DFT results

Compound & System & Functional & Remark & Result \\
\hline
benzotriazole adsorbed on Si0.5Ge0.5(100)-(2×1), with one H on each dimer atom & undissociated, 0.82 molecules/nm² & r²SCAN+rVV10 & one random arrangement of the alloy & surface deformation energy 0.01 eV; molecular deformation energy on adsorption 0.00 eV; interaction energy of the deformed adsorbate and surface -0.42 eV; non-local dispersion part of the adsorption energy -0.30 eV \\
SiCl$_{4}$ at the mono-F-terminated Si(111) surface, one F per topmost Si & undissociated, 0.87 molecules/nm² & r²SCAN+rVV10 & an idealized termination & surface deformation energy 0.00 eV; molecular deformation energy on adsorption 0.00 eV; interaction energy of the deformed adsorbate and surface -0.28 eV; non-local dispersion part of the adsorption energy -0.21 eV; zero-point energy change upon adsorption (ΔZPE) 0.01 eV; highest harmonic vibrational frequency of the adsorbate 614 cm^-1 \\
HfBr4 adsorbed on amorphous SiO2 with 4.1 Si-CH3 per nm² & coverage 0.69 per nm², intact & r²SCAN+rVV10 & one small patch, and a learned potential made the glass & surface deformation energy 0.34 eV; molecular deformation energy on adsorption 1.02 eV; interaction energy of the deformed adsorbate and surface -2.25 eV; non-local dispersion part of the adsorption energy -0.50 eV; zero-point energy change upon adsorption (ΔZPE) 0.01 eV; highest harmonic vibrational frequency of the adsorbate 250 cm^-1 \\
OH precursor or reactant on a fluorinated hexagonal wurtzite ZnO(10$\bar{1}$0) surface with 11.9 fluorine atoms per nm² & undissociated, 0.75 molecules/nm² & r²SCAN+rVV10 & the gap nearly closes, so it's sensitive to the cell and method; the surface is metastable, as it has a lower form; a bond of the surface opens & surface deformation energy 2.79 eV; molecular deformation energy on adsorption 0.01 eV; interaction energy of the deformed adsorbate and surface -4.44 eV; non-local dispersion part of the adsorption energy -0.21 eV; zero-point energy change upon adsorption (ΔZPE) 0.16 eV; highest harmonic vibrational frequency of the adsorbate 3716 cm^-1 \\
SiHMe3 adsorbed on hydroxylated anatase TiO2(001), with 4.7 terminal OH per nm² & undissociated, 0.78 molecules/nm² & r²SCAN+rVV10 & the real surface's reconstruction is left out & surface deformation energy 0.01 eV; molecular deformation energy on adsorption 0.01 eV; interaction energy of the deformed adsorbate and surface -0.50 eV; non-local dispersion part of the adsorption energy -0.28 eV \\
Hf(NMe2)4 adsorbed on GaN(0001), with NH2 on three in four of the top Ga atoms and NH3 on the rest & undissociated, 0.95 molecules/nm² & r²SCAN+rVV10 & the slab has an unscreened polarization field & surface deformation energy 0.01 eV; molecular deformation energy on adsorption 0.11 eV; interaction energy of the deformed adsorbate and surface -0.83 eV; non-local dispersion part of the adsorption energy -0.60 eV \\
BCl$_{3}$ adsorbate on non-crystalline HfO$_{2}$ with an areal density of 6.7 OH groups per nm² & undissociated, 0.84 molecules/nm² & r²SCAN+rVV10 & one small patch, and a learned potential made the glass; a bond of the surface opens & surface deformation energy 1.21 eV; molecular deformation energy on adsorption 2.21 eV; interaction energy of the deformed adsorbate and surface -5.67 eV; non-local dispersion part of the adsorption energy -0.38 eV; zero-point energy change upon adsorption (ΔZPE) 0.03 eV; highest harmonic vibrational frequency of the adsorbate 1079 cm^-1 \\
(dimethylamino)silane on clean Cu(111) & undissociated, 1.14 molecules/nm² & r²SCAN+rVV10 & - & surface deformation energy 0.12 eV; molecular deformation energy on adsorption 1.39 eV; interaction energy of the deformed adsorbate and surface -2.77 eV; non-local dispersion part of the adsorption energy -0.54 eV \\
hydroxylated α-Al$_{2}$O$_{3}$(0001) (15.3 bridging OH per nm²) with adsorbed HNO$_{3}$ & undissociated, 0.73 molecules/nm² & r²SCAN+rVV10 & - & surface deformation energy 0.19 eV; molecular deformation energy on adsorption 0.60 eV; interaction energy of the deformed adsorbate and surface -1.83 eV; non-local dispersion part of the adsorption energy -0.17 eV; zero-point energy change upon adsorption (ΔZPE) -0.03 eV; highest harmonic vibrational frequency of the adsorbate 1711 cm^-1 \\
H$_{2}$ adsorbed at the bare (100) facet of TiN & undissociated, 0.86 molecules/nm² & r²SCAN+rVV10 & - & surface deformation energy 0.01 eV; molecular deformation energy on adsorption 0.00 eV; interaction energy of the deformed adsorbate and surface -0.18 eV; non-local dispersion part of the adsorption energy -0.06 eV; zero-point energy change upon adsorption (ΔZPE) 0.10 eV; highest harmonic vibrational frequency of the adsorbate 4178 cm^-1 \\
Cr(CO)6 adsorbed on bare NiAl(110) & coverage 1.08 per nm², intact & r²SCAN+rVV10 & at best metastable, as a reacted form is lower in r2SCAN+rVV10 & surface deformation energy 0.50 eV; molecular deformation energy on adsorption 2.86 eV; interaction energy of the deformed adsorbate and surface -3.88 eV; non-local dispersion part of the adsorption energy -0.72 eV \\
CF$_{3}$COOH adsorbed on the bare (0001) facet of Ru & undissociated, 0.99 molecules/nm² & r²SCAN+rVV10 & - & surface deformation energy 0.08 eV; molecular deformation energy on adsorption 2.86 eV; interaction energy of the deformed adsorbate and surface -4.35 eV; non-local dispersion part of the adsorption energy -0.48 eV \\
SiH2(NHtBu)2 adsorbed on Ge(100)-(2×1), with one Cl on each dimer atom & undissociated, 0.39 molecules/nm² & r²SCAN+rVV10 & - & surface deformation energy 0.00 eV; molecular deformation energy on adsorption 0.01 eV; interaction energy of the deformed adsorbate and surface -0.50 eV; non-local dispersion part of the adsorption energy -0.37 eV \\
NH$_{3}$ on β-Si$_{3}$N$_{4}$(10$\bar{1}$0) with surface coverages of 4.5 NH$_{2}$/nm² and 4.5 NH/nm² & undissociated, 0.76 molecules/nm² & r²SCAN+rVV10 & - & surface deformation energy 0.08 eV; molecular deformation energy on adsorption 0.00 eV; interaction energy of the deformed adsorbate and surface -0.48 eV; non-local dispersion part of the adsorption energy -0.13 eV; zero-point energy change upon adsorption (ΔZPE) 0.06 eV; highest harmonic vibrational frequency of the adsorbate 3570 cm^-1 \\
CF2 adsorbed on a free monolayer of WS2 & coverage 0.72 per nm², intact & r²SCAN+rVV10 & - & surface deformation energy 0.00 eV; molecular deformation energy on adsorption 0.00 eV; interaction energy of the deformed adsorbate and surface -0.18 eV; non-local dispersion part of the adsorption energy -0.12 eV; zero-point energy change upon adsorption (ΔZPE) 0.02 eV; highest harmonic vibrational frequency of the adsorbate 1194 cm^-1 \\
SiH(NMe2)3 adsorbed on a free monolayer of MoS2 & undissociated, 0.72 molecules/nm² & r²SCAN+rVV10 & - & surface deformation energy 0.00 eV; molecular deformation energy on adsorption 0.03 eV; interaction energy of the deformed adsorbate and surface -0.61 eV; non-local dispersion part of the adsorption energy -0.50 eV \\
NbCl$_{5}$ adsorbed on the bare (110) facet of W & undissociated, 0.88 molecules/nm² & r²SCAN+rVV10 & at best metastable, as a reacted form is lower in r2SCAN+rVV10 & surface deformation energy 0.42 eV; molecular deformation energy on adsorption 3.14 eV; interaction energy of the deformed adsorbate and surface -8.45 eV; non-local dispersion part of the adsorption energy -0.91 eV; zero-point energy change upon adsorption (ΔZPE) 0.00 eV; highest harmonic vibrational frequency of the adsorbate 338 cm^-1 \\
Ru(EtCp)2 adsorbed on bare Ti(0001) & undissociated, 0.84 molecules/nm² & r²SCAN+rVV10 & partly dissociated, with a bond stretched by over 18%; may include a change of the slab's magnetic state; the slab's magnetism is unchecked; the slab's magnetism is probably much exaggerated; at best metastable, as a reacted form is lower in r2SCAN+rVV10 & surface deformation energy 0.71 eV; molecular deformation energy on adsorption 8.27 eV; interaction energy of the deformed adsorbate and surface -12.86 eV; non-local dispersion part of the adsorption energy -1.08 eV \\